Computed values

[DFT (r2SCAN)] trigonal Co2Si3(10-10) surface (space group P-3m1), spin-unpolarized: surface energy σ = 1.48 J m-2
[DFT (r2SCAN)] LiTmO2 (space group I41/amd): heat of formation = -3.26 eV/atom